[r2SCAN+rVV10] GeAs₂S (Pmn2₁, no. 31): incompressibility = 31 GPa
[r2SCAN+rVV10] AgAuGa₂Te₄ (Pc, no. 7): incompressibility = 52 GPa
[DFT-r2SCAN] CaAlB₃O₇ (Cmme, no. 67): incompressibility = 198 GPa
[DFT-r2SCAN] CsTlP₂S₆ (Imm2, no. 44): incompressibility = 10 GPa
[DFT-r2SCAN] Ba₃SnO (P6₃/mmc, no. 194): incompressibility = 35 GPa
[DFT-PBEsol] MgCuSn (F-43m): incompressibility = 73 GPa
[DFT-r2SCAN] Ba₂Sr₂NiCrOs₂O₁₂ (R-3m, no. 166): incompressibility = 166 GPa
[DFT-r2SCAN] AgZnAuSiTe₄ (I-4, no. 82): incompressibility = 51 GPa
[DFT-r2SCAN] UNbO₅ (Pbcm, no. 57): incompressibility = 172 GPa
[r2SCAN+rVV10] Al₉O₁₂(NO₂)F₂ (P-1, no. 2): incompressibility = 80 GPa
[r2SCAN+rVV10] Cs2MgHg2Te4 (C2/c): incompressibility = 20 GPa
[DFT-r2SCAN] Sr₃(AsO₄)₂ (R-3m, no. 166): incompressibility = 92 GPa